DFT results

Crystal & Space group & Case & Method & Electronic density of states near the Fermi level (within about 0.4 eV) [states/eV per atom] \\
\hline
ZrMo₃S₈ & P6̄m2, no. 187 & In(Mo) (site 2 of 2), site fraction 1/9 & rev-vdW-DF2 & 0.277 \\